When a neutral Rh-on-B antisite in ScRh2CoB (P4/mmm) (30-atom cell, from the pure elements) is calculated with MACE-MPA-0 (machine-learned potential), the E$_f$ is 2.72 eV.

When a neutral N vacancy (next to 3 Ga, 1 In and 2 Sc) in ScInGaN3 (C2/m) (24-atom cell, from the pure elements) is calculated with HSE06 hybrid DFT (remark: doubtful: it includes the strain energy of another functional's geometry), the E$_f$ is 2.73 eV.

When the neutral V$_\text{Pd}$ defect (next to 2 Ir and 10 Pd) in Pd$_7$Ir (Fm$\bar{3}$m, No. 225) (iridium-rich, 32 atoms/cell) is calculated with MACE-MPA-0 (machine-learned potential), the E$_f$ is 1.39 eV.

When a neutral Al vacancy (next to 2 As and 2 P) in In2Al3PAs4 (I-4m2) (30-atom cell, from the pure elements) is calculated with r²SCAN+D3(BJ)-ATM (remark: doubtful: it includes the strain energy of another functional's geometry), the E$_f$ is 4.96 eV.

When the neutral V$_\text{Ba}$ defect (12-fold site) in Fe$_2$LaBa$_3$O$_9$ (P$\bar{3}$m1, No. 164) (30-atom host supercell, chemical potentials taken from the elemental phases) is calculated with r²SCAN+rVV10, the E$_f$ is 9.01 eV.

When the neutral V$_\text{In}$ defect (site 1 of 2) in GaIn$_4$B$_2$As$_7$ (Imm2, No. 44) (28-atom host supercell, chemical potentials taken from the elemental phases) is calculated with DFT (PBEsol), the E$_f$ is 2.12 eV.

We ran r²SCAN+SOC on a neutral Al interstitial in La2Rh4AlGe3 (P-4m2) (30-atom cell, from the pure elements) (remark: doubtful: it includes the strain energy of another functional's geometry) and found that its E$_f$ is 1.72 eV.

When the neutral V$_\text{C}$ defect in HgC$_4$N$_2$H$_4$Br$_2$ (C2/m, No. 12) (26-atom host supercell, chemical potentials taken from the elemental phases) is calculated with DFT-LDA (remark: doubtful: it includes the strain energy of another functional's geometry), the E$_f$ is 3.26 eV.

When the neutral Kr$_\text{i}$ defect in SrFrF$_3$ (Pm$\bar{3}$m, No. 221) (35-atom host supercell, chemical potentials taken from the elemental phases) is calculated with SOGGA (remark: doubtful: it includes the strain energy of another functional's geometry), the E$_f$ is 1.62 eV.

We ran DFT-LDA on the neutral Na$_\text{Rb}$ defect in NaRb$_2$AsF$_6$ (Fm$\bar{3}$m, No. 225) (40-atom host supercell, chemical potentials taken from the elemental phases) (remark: doubtful: it includes the strain energy of another functional's geometry) and found that its E$_f$ is 0.88 eV.

When the neutral V$_\text{Te}$ defect (site 3 of 7) in Zn$_6$MgTe$_7$ (R3m, No. 160) (42-atom host supercell, chemical potentials taken from the elemental phases) is calculated with MACE-MPA-0 (machine-learned potential), the E$_f$ is 3.33 eV.

When a neutral O interstitial in PtNb2Se6 (C2/m) (27-atom cell, from the pure elements) is calculated with r²SCAN+D3(BJ), the E$_f$ is -0.40 eV.

We ran DFT-LDA on a neutral O vacancy (next to 3 Ir) in MoIr3O8 (R-3) (24-atom cell, from the pure elements) (remark: doubtful: it includes the strain energy of another functional's geometry) and found that its E$_f$ is 4.63 eV.

When the neutral V$_\text{S}$ defect (site 6 of 7) in Mo$_4$S$_7$Te (P3m1, No. 156) (36-atom host supercell, chemical potentials taken from the elemental phases) is calculated with HSE06+D3(BJ) (remark: doubtful: it includes the strain energy of another functional's geometry), the E$_f$ is 3.92 eV.

We ran DFT (PBEsol) on the neutral O$_\text{i}$ defect in Ti$_3$Si$_2$ (P4/mbm, No. 127) (titanium-rich, 30 atoms/cell) and found that its E$_f$ is -4.32 eV.

When the neutral V$_\text{Ru}$ defect (site 2 of 3) in Al$_3$Ru$_5$Ta$_2$ (P$\bar{1}$, No. 2) (30-atom host supercell, chemical potentials taken from the elemental phases) is calculated with DFT (PBEsol), the E$_f$ is 2.59 eV.

When the neutral V$_\text{O}$ defect (next to 1 Ni and 2 Ti) in Ti$_2$NiO$_5$ (Cmcm, No. 63) (48-atom host supercell, chemical potentials taken from the elemental phases) is calculated with r²SCAN+rVV10 (remark: doubtful: the cell isn't fully relaxed), the E$_f$ is 5.31 eV.

We ran r²SCAN+SOC on the neutral V$_\text{Nb}$ defect (15-fold site) in GaNb$_3$C (Cmcm, No. 63) (30-atom host supercell, chemical potentials taken from the elemental phases) (remark: doubtful: it includes the strain energy of another functional's geometry) and found that its E$_f$ is 3.85 eV.

When the neutral Li$_\text{i}$ defect in TlRuTeO$_6$ (P312, No. 149) (27-atom host supercell, chemical potentials taken from the elemental phases) is calculated with DFT (PBEsol), the E$_f$ is -2.75 eV.

We ran DFT (PBEsol) on a neutral Si vacancy (4-fold site) in RhSi2 (Cmce) (48-atom cell, Si-rich) (remark: doubtful) and found that its E$_f$ is 2.11 eV.

When the neutral V$_\text{Nb}$ defect in Nb$_2$Zr$_3$Hf$_3$N$_8$ (C2/m, No. 12) (48-atom host supercell, chemical potentials taken from the elemental phases) is calculated with MS1 (remark: doubtful: it includes the strain energy of another functional's geometry), the E$_f$ is 0.46 eV.

When the neutral H$_\text{i}$ defect in Hf$_4$O (R$\bar{3}$, No. 148) (oxygen-rich, 30 atoms/cell) is calculated with DFT (PBEsol), the E$_f$ is -0.43 eV.

When a neutral Nb vacancy (site 3 of 3) in Ta2Nb5 (I4/mmm) (35-atom cell, Nb-rich) is calculated with DFT (PBEsol), the E$_f$ is 2.97 eV.

We ran HSE06 hybrid DFT on the neutral V$_\text{Ag}$ defect in AgTeF$_6$ (Fm$\bar{3}$m, No. 225) (32-atom host supercell, chemical potentials taken from the elemental phases) (remark: doubtful: it includes the strain energy of another functional's geometry) and found that its E$_f$ is -0.06 eV.